First-principles data

Crystal, System, Functional, Remark, Result
"Si-terminated C54 TiSi2(011) with a flat, clean surface", "cut with its top layer 1.04 Å above the next (Si) layer, primitive surface cell, with a the shortest axis and c the longest", r2SCAN + Boltzmann transport, this method missed its lab check on pure metals, "surface diffuseness 1 − p (0 = fully specular) 0.335; ⟨Δρ·d⟩ per surface, average over current directions, thick film 8.10 μΩ cm nm; resistivity size-effect coefficient per surface, Δρ × t, thick-film limit, transport along [100] 4.23 μΩ cm nm; resistivity size-effect coefficient per surface, Δρ × t, thick-film limit, transport along [01-1] 11.94 μΩ cm nm; fraction of drift momentum lost in electron scattering, 1 - p, before relaxation (0 if specular) 0.296; Δρ·d per surface, thick-film limit, p = 0 24.20 μΩ cm nm"
fcc Cu(111) with one adsorbed Cu atom per cell, 89 Å² surface cell, LAK + Boltzmann transport, the same calculation in r2SCAN missed its lab check, "surface diffuseness 1 − p (0 = fully specular) 0.337; thickness-normalised excess resistivity Δρ·d for one surface of a thick film 3.96 μΩ cm nm; diffuse electron scattering cross section per defect 11.9 Å²; increase in ρt over the clean surface, normalized to 1 defect per nm² 1.40 μΩ cm nm"
Si-terminated fluorite CoSi2(111) roughened by 0.5 monolayer of its own atoms on random lattice sites, "mean of 2 samples, cut with its top layer 0.77 Å above the next (Co) layer, 147 Å² surface cell", r2SCAN + Boltzmann transport, this method missed its lab check on pure metals; a lower electronic state was found but not used, surface diffuseness 1 − p (0 = fully specular) 0.790; thickness-normalised excess resistivity Δρ·d for one surface of a thick film 14.91 μΩ cm nm
bcc Mo(100) roughened by a compact island of about half a monolayer of its own atoms, 159 Å² surface cell, LAK + Boltzmann transport, the same calculation in r2SCAN missed its lab check; the bare face reconstructs in this cell, surface diffuseness 1 − p (0 = fully specular) 0.814; thickness-normalised excess resistivity Δρ·d for one surface of a thick film 10.95 μΩ cm nm
"Ti adatom on fcc Ir(100), one per surface cell", 118 Å² surface cell, LAK + Boltzmann transport, the same calculation in r2SCAN missed its lab check, "surface diffuseness 1 − p (0 = fully specular) 0.425; thickness-normalised excess resistivity Δρ·d for one surface of a thick film 3.19 μΩ cm nm; diffuse electron scattering cross section per defect 18.7 Å²; increase in ρt over the clean surface, normalized to 1 defect per nm² 1.41 μΩ cm nm"
"Al-terminated θ-CuAl2(110) with 8.0 O atoms per nm², deposited at random and annealed", "mean of 2 samples, cut with its top layer 1.35 Å above the next (Al) layer, termination variant 1, 163 Å² surface cell", LAK + Boltzmann transport, the same calculation in r2SCAN missed its lab check on pure metals, "surface diffuseness 1 − p (0 = fully specular) 0.763; ⟨Δρ·d⟩ per surface, average over current directions, thick film 10.25 μΩ cm nm; resistivity size-effect coefficient per surface, Δρ × t, thick-film limit, transport along [001] 10.17 μΩ cm nm; resistivity size-effect coefficient per surface, Δρ × t, thick-film limit, transport along [1-10] 10.33 μΩ cm nm"
hcp Ru(10-10) roughened by 0.75 monolayer of its own atoms on random lattice sites, "mean of 2 samples, cut with its top layer 0.78 Å above the next, 92 Å² surface cell", LAK + Boltzmann transport, the same calculation in r2SCAN missed its lab check, "surface diffuseness 1 − p (0 = fully specular) 0.810; ⟨Δρ·d⟩ per surface, average over current directions, thick film 5.47 μΩ cm nm; resistivity size-effect coefficient per surface, Δρ × t, thick-film limit, transport along [1-210] 7.47 μΩ cm nm; resistivity size-effect coefficient per surface, Δρ × t, thick-film limit, transport along [0001] 3.49 μΩ cm nm"
hcp Ru(10-10) roughened by 0.5 monolayer of its own atoms on random lattice sites and then under a thin melt-quenched RuO2 layer, "layer of 42 atoms per nm², mean of 2 samples, cut with its top layer 0.78 Å above the next, 92 Å² surface cell", r2SCAN + Boltzmann transport, this method missed its lab check; a learned potential made the layer, "surface diffuseness 1 − p (0 = fully specular) 0.825; ⟨Δρ·d⟩ per surface, average over current directions, thick film 5.58 μΩ cm nm; resistivity size-effect coefficient per surface, Δρ × t, thick-film limit, transport along [1-210] 7.64 μΩ cm nm; resistivity size-effect coefficient per surface, Δρ × t, thick-film limit, transport along [0001] 3.53 μΩ cm nm"
NiAl(110) (CsCl structure type) with a single Ta atom adsorbed per surface supercell, 93 Å² surface cell, LAK + Boltzmann transport, the same calculation in r2SCAN missed its lab check on pure metals, "surface diffuseness 1 − p (0 = fully specular) 0.627; ⟨Δρ·d⟩ per surface, average over current directions, thick film 8.73 μΩ cm nm; resistivity size-effect coefficient per surface, Δρ × t, thick-film limit, transport along [001] 5.65 μΩ cm nm; resistivity size-effect coefficient per surface, Δρ × t, thick-film limit, transport along [1-10] 11.83 μΩ cm nm; diffuse electron scattering cross section per defect 37.3 Å²; increase in ρt over the clean surface, normalized to 1 defect per nm² 5.19 μΩ cm nm"
"C adatom on fcc Rh(100), one per surface cell", 116 Å² surface cell, PBEsol + Boltzmann transport, the same calculation in r2SCAN missed its lab check, "surface diffuseness 1 − p (0 = fully specular) 0.520; thickness-normalised excess resistivity Δρ·d for one surface of a thick film 3.49 μΩ cm nm; diffuse electron scattering cross section per defect 16.1 Å²; increase in ρt over the clean surface, normalized to 1 defect per nm² 1.08 μΩ cm nm"
"Al-terminated CsCl-type RuAl(100) with 7.7 O atoms per nm², deposited at random and annealed", "mean of 2 samples, 142 Å² surface cell", LAK + Boltzmann transport, the same calculation in r2SCAN missed its lab check on pure metals; a wider cell would probably scatter more, surface diffuseness 1 − p (0 = fully specular) 0.531; thickness-normalised excess resistivity Δρ·d for one surface of a thick film 4.36 μΩ cm nm
PtSi(010) (MnP structure type) with a single C atom adsorbed per surface supercell, 134 Å² surface cell, PBEsol + spin-orbit coupling + Boltzmann transport, the same calculation in r2SCAN missed its lab check on pure metals, "surface diffuseness 1 − p (0 = fully specular) 0.746; ⟨Δρ·d⟩ per surface, average over current directions, thick film 20.70 μΩ cm nm; resistivity size-effect coefficient per surface, Δρ × t, thick-film limit, transport along [100] 21.22 μΩ cm nm; resistivity size-effect coefficient per surface, Δρ × t, thick-film limit, transport along [001] 20.04 μΩ cm nm; diffuse electron scattering cross section per defect 57.6 Å²; increase in ρt over the clean surface, normalized to 1 defect per nm² 15.98 μΩ cm nm"
thin melt-quenched Ru cap on face-centered cubic Cu(110), "layer of 30 atoms per nm², mean of 2 samples, 108 Å² surface cell", PBEsol + Boltzmann transport, "the same calculation in r2SCAN missed its lab check; a learned potential made the layer; so thin a layer can crystallize, which makes the result depend on the cell", "surface diffuseness 1 − p (0 = fully specular) 0.820; ⟨Δρ·d⟩ per surface, average over current directions, thick film 10.75 μΩ cm nm; resistivity size-effect coefficient per surface, Δρ × t, thick-film limit, transport along [1-10] 10.49 μΩ cm nm; resistivity size-effect coefficient per surface, Δρ × t, thick-film limit, transport along [001] 11.00 μΩ cm nm"
"D022 Al3Hf(112) with 16.4 O atoms per nm², deposited at random and annealed", "mean of 2 samples, 116 Å² surface cell", PBEsol + spin-orbit coupling + Boltzmann transport, the same calculation in r2SCAN missed its lab check on pure metals, "surface diffuseness 1 − p (0 = fully specular) 0.870; ⟨Δρ·d⟩ per surface, average over current directions, thick film 23.26 μΩ cm nm; resistivity size-effect coefficient per surface, Δρ × t, thick-film limit, transport along [11-1] 26.91 μΩ cm nm; resistivity size-effect coefficient per surface, Δρ × t, thick-film limit, transport along [1-10] 19.63 μΩ cm nm"
fcc Cu(100) under a thin melt-quenched TiN layer, "layer of 45 atoms per nm², mean of 2 samples, 102 Å² surface cell", r2SCAN + Boltzmann transport, "this method missed its lab check; a learned potential made the layer; so thin a layer can crystallize, which makes the result depend on the cell", surface diffuseness 1 − p (0 = fully specular) 0.963; thickness-normalised excess resistivity Δρ·d for one surface of a thick film 10.99 μΩ cm nm
NiSi(010) (MnP structure type) with a single Cl atom adsorbed per surface supercell, 114 Å² surface cell, PBEsol + Boltzmann transport, the same calculation in r2SCAN missed its lab check on pure metals, "surface diffuseness 1 − p (0 = fully specular) 0.572; ⟨Δρ·d⟩ per surface, average over current directions, thick film 12.43 μΩ cm nm; resistivity size-effect coefficient per surface, Δρ × t, thick-film limit, transport along [100] 9.49 μΩ cm nm; resistivity size-effect coefficient per surface, Δρ × t, thick-film limit, transport along [001] 15.36 μΩ cm nm; diffuse electron scattering cross section per defect 20.3 Å²; increase in ρt over the clean surface, normalized to 1 defect per nm² 4.41 μΩ cm nm"